compound	case	method	remark	stiffness coefficient C44 [GPa]	stiffness coefficient C55 [GPa]	stiffness coefficient C66 [GPa]
polar orthorhombic Hf0.5Zr0.5O2 (space group Pca2_1) with 3.12% of the cations replaced by Ga and 3.12% by P	stress-free, one quasi-random Hf15Zr15GaPO64 cell, single domain, axis 1 the long one and 3 along the polarization as counted from fluorite	r²SCAN+rVV10	not checked against measurements	82	75	110